First-principles data

S-site Sc in free-standing 2H-MoS$_{2}$ single layer; HSE06 hybrid DFT (remark: such sites, shapes and spins missed their lab check); distance from Sc to the nearest S atom, charge state q = +1 2.69 Å; Bader charge of the Sc atom in charge state +1 1.54 e; net magnetic moment from spin at q = 0 1 μ_B; distance from Sc to the nearest S atom, charge state q = 0 2.71 Å; Bader charge of the Sc atom in charge state 0 1.50 e; net magnetic moment from spin at q = -1 0.0 μ_B